Computed values

crystal  space group  theory  wavenumber of the most intense infrared band [cm-1]  highest infrared intensity among the vibrational modes [km/mol]  sum of IR intensities [km/mol]  wavenumber of the highest-lying longitudinal polar phonon [cm-1]
InGeS$_3$  C2/m  r2SCAN+rVV10 and r2SCAN  320  343  1724  414
barium gold indium oxide Ba$_2$AuInO$_4$  P4/mmm  r²SCAN  289  1289  5106  692
HfSrGeO$_5$  C2/c  r²SCAN  554  1444  6858  821
gadolinium bismuth oxide GdBiO$_4$  P2$_1$/c  r2SCAN and HSE06  388  804  4893  668
GaMnCaSrO$_5$  C2  r2SCAN+U and HSE06  582  1153  7486  770
NaAsS$_2$  P2$_1$/c  r²SCAN  263  314  983  430
Sc$_2$TeS$_2$  Immm  r2SCAN+rVV10 and r2SCAN  293  1582  4142  416
YP5O14  C2/c  r²SCAN  987  1282  15527  1401
manganese niobium fluoride MnNbF$_6$  P$\bar{1}$  r2SCAN+U and HSE06  521  807  2976  664
nickel rhodium fluoride NiRh$_2$F$_{12}$  P$\bar{1}$  r2SCAN+U+rVV10 and HSE06  567  1093  3983  726
V4Mo2O13  P1  r2SCAN+U and HSE06  729  2053  20177  978
calcium rhodium oxide Ca$_4$RhO$_6$  R$\bar{3}$c  PBEsol+U  495  1845  8600  598
IO$_3$  P$\bar{1}$  r2SCAN+rVV10 and r2SCAN  567  687  3862  921
rubidium manganese zirconium fluoride RbMnZrF$_7$  Cmcm  r2SCAN+U and HSE06  481  721  3008  601
strontium indium rhenium oxide Sr$_2$InReO$_6$  P2$_1$/c  PBEsol+U  585  1679  9886  688
Ba$_5$B$_4$O$_{10}$F$_2$  C2/c  r²SCAN  1353  2655  13452  1430
indium gallium chromium fluoride InGaCrF$_6$  C2  r2SCAN+U and HSE06  439  440  2238  550
strontium copper aluminum selenide SrCuAlSe$_3$  P2$_1$/m  r²SCAN  166  749  2083  348
Pr2Zr2O7  Fd-3m  r²SCAN  325  7543  13472  662
yttrium bismuth oxide YBiO$_3$  C2/c  r²SCAN  399  598  4226  614
Hg2CdS3  Cmc21  r2SCAN+rVV10 and r2SCAN  189  701  2123  296
BaLa2(Te3O8)(TeO3)2  C2/c  r²SCAN  652  2046  16171  815
hafnium titanium sulfide HfTiS$_4$  P2/m  r2SCAN+rVV10 and r2SCAN  131  1947  6337  364
yttrium scandium oxide Y$_3$ScO$_6$  Cmc2$_1$  r²SCAN  309  1311  8935  693
barium copper hafnium sulfide BaCu$_2$HfS$_4$  I222  r²SCAN  339  499  1814  374
cadmium zinc oxide CdZnO$_2$  Cmc2$_1$  r²SCAN  326  664  2256  544
Sr$_2$ZnO$_6$H$_6$  P2$_1$/c  r²SCAN  3668  997  7422  3685
Au$_2$SrGeSe$_4$  I222  r2SCAN+rVV10 and r2SCAN  258  223  922  279
hexagonal Al$_2$CaO$_4$  -  r²SCAN  807  810  4413  926
ZrSrGeO$_5$  C2/c  r²SCAN  512  1654  7731  821
bismuth iron oxide Bi$_2$Fe$_4$O$_9$  Pbam  r2SCAN+U and PBEsol+U  337  2156  14557  831
barium lanthanum niobium oxide Ba$_2$LaNbO$_6$  C2/m  r²SCAN  161  1792  13597  664